Computed values

formula	space group	functional	permittivity at 633 nm (ε1)	permittivity at 633 nm (ε2)
CoInY<sub>2</sub>	P4/mmm	r2SCAN	5.8	15
GaLaNiRhSb	P4/nmm	r2SCAN	0.75	15
Ta3NbRu	C2/m	r2SCAN	-5.3	29
Co<sub>4</sub>GaMn<sub>2</sub>Si	R-3m	r2SCAN	11	14
La<sub>8</sub>MgY<sub>2</sub>	C2/m	r2SCAN	-11	21
ZrCuGe	Pnma	r2SCAN	7.2	20
HfTaC	Pnma	r2SCAN	5.5	18
Mg<sub>2</sub>Pt<sub>3</sub>Zr	P-3m1	r2SCAN	-8.4	8.8